We ran r2SCAN with independent particles and HSE06's gap, at 589 nm on Y4Ti3SnO14 (space group R-3m, #166) and found that its birefringence at 589 nm (if below the direct band gap) is 0.050 and its refractive index n at 589 nm (below the direct band gap) is 2.16.

We ran r2SCAN, from the optical spectrum on Zr3SiC (space group Cmcm, #63) and found that its Drude plasma frequency is 3.79 eV.

We ran PBEsol with ACBN0's U's on BaHo2NiO5 (space group Immm, #71) (remark: 4f levels left out) and found that its DFT+U band gap with Hubbard U values from ACBN0 is 2.74 eV.

We ran r2SCAN+U on LiV(HPO4)(PO4) (space group Pc, #7) (remark: the magnetic order is undecided) and found that its net magnetic moment μ is 0.1 μB per atom.

When Dy3Cu3Sb4 (space group I-43d, #220) is calculated with HSE06, the mass per unit volume is 8.90 g/cc and the formation energy with respect to competing phases is -28 meV/atom.

We ran r2SCANh on Ti2SnO6 (space group P-31m, #162) and found that its high-frequency dielectric constant is 5.24, its min. optical phonon freq. (Γ point) is -25 1/cm and its highest zone-centre vibrational frequency including the LO shift is 790 1/cm.

We ran r2SCAN, from the optical spectrum on ZrMn6Sn6 (space group P6/mmm, #191) and found that its Drude plasma frequency is 2.53 eV.

When Ni6SiP (space group P2_1/m, #11) (non-spin-polarized) is calculated with r2SCAN, the volume is 11 Å^3/atom.

We ran PBEsol, with HSE06's band energies on Ga2SiTe (space group I-42d, #122) and found that its momentum relaxation time τ_m of electrons is 47 fs, its electron mobility along the highest-mobility axis (full matrix elements) is 310 cm² V⁻¹ s⁻¹, its magnitude of the Seebeck coefficient at an electron concentration of 10¹⁸ cm⁻³ in that model is 490 μV K⁻¹, its HSE06 electron DOS effective mass is 1.08 m0, its μ_n in the basal plane of a hexagonal, trigonal or tetragonal structure is 310 cm² V⁻¹ s⁻¹ and its weighted electron mobility μ(m*_DOS/m_e)^(3/2) is 280 cm² V⁻¹ s⁻¹.

We ran r2SCAN on 3R-copper indium oxide and found that its mass per unit volume is 6.39 g/cc, its formation energy with respect to competing phases is 21 meV/atom and its cohesive energy of the solid is 4.31 eV per atom.

We ran r2SCAN+rVV10 on InAlS3 (space group P6_1, #169) and found that its mass per unit volume is 3.41 g/cc, its formation energy with respect to competing phases is 4 meV/atom and its cohesive energy of the solid is 4.13 eV per atom.

We ran r2SCAN on La3InTe6 (space group Pnnm, #58) and found that its K_0 is 48 GPa.

When the (10-13) surface of AlGeTe3 (space group P-31m) is calculated with r2SCAN+rVV10, the E_surf is 0.2 J/m^2.

We ran r2SCAN+rVV10 on a (10-10) slab of β-tellurium(VI) oxide and found that its E_surf is 1.7 J/m^2.

When Ti4GeN3 (space group P6_3/mmc, #194) is calculated with PBEsol, the volume is 11 Å^3/atom.

When Ba2UN3 (space group Cmme) is calculated with r2SCAN, the K_0 is 57 GPa.

We ran r2SCAN+rVV10 on AgZnInTe3 (space group Cm, #8) and found that its computed band gap is 0.6 eV.

When monoclinic MnSb2S4 (space group C2/m) is calculated with r2SCAN+rVV10, the mass per unit volume is 4.31 g/cc, the formation energy with respect to competing phases is 2 meV/atom and the cohesive energy of the solid is 3.59 eV per atom. As measured, MnSb2S4 (Pnma) has a density of 4.512 g/cm³ (single crystal, 295 K, X-ray density, single-crystal X-ray diffraction).

When thortveitite-type scandium digermanate is calculated with r2SCAN0, the net magnetic moment μ is 0.0 μB per atom.

When the (0001) surface of 1T-HfTe2 (space group P-3m1) is calculated with r2SCAN, the E_surf is 0.0 J/m^2.

When CoAs2O6 (space group P-31m, #162) (start: r²SCAN) is calculated with G0W0@r2SCAN, the QP gap E_g from r2SCAN-based G0W0 is 3.89 eV, the smallest same-spin direct gap from G0W0 on top of r²SCAN is 3.90 eV, the CBM spin splitting (G0W0, r²SCAN starting point) is 0.00 eV and the VBM spin splitting from G0W0 with an r2SCAN starting point is 0.00 eV.

We ran Boltzmann equation in r2SCAN+rVV10 on AgCuZnSiTe4 (space group I-4, #82) (temperature: 300) and found that its r2SCAN BTE lattice thermal conductivity at 300 K, averaged over x, y and z is 3.33 W m⁻¹ K⁻¹, its minimum principal component of κ_ph(300 K) from the BTE at the r²SCAN level is 3.18 W m⁻¹ K⁻¹, its κ_L anisotropy (max/min) at 300 K from the r²SCAN phonon BTE is 1.07, its mean fractional phonon linewidth at T = 300 K from r²SCAN Boltzmann transport calculations is 1.85 % and its proportion of κ_L due to wave-like phonon tunnelling at 300 K (Boltzmann equation, r2SCAN) is 2.71 %.

We ran phonons at Γ and the response to a field (r2SCAN) on orthorhombic distrontium silicide (space group Pnma, #62) and found that its static relative permittivity supplied to AMSET is 25.0 and its effective phonon energy for polar optical scattering is 25 meV.

When CrTiO3(OH) (space group Pmc2_1, #26) is calculated with r2SCAN+U, the computed minimum vertical gap between the valence and conduction bands is 2.28 eV.